Simulation summary

Q: What does r²SCAN give for Fe2Co3Ga [C2/m]?
A: The magnetic moment is 1.7 μB per atom.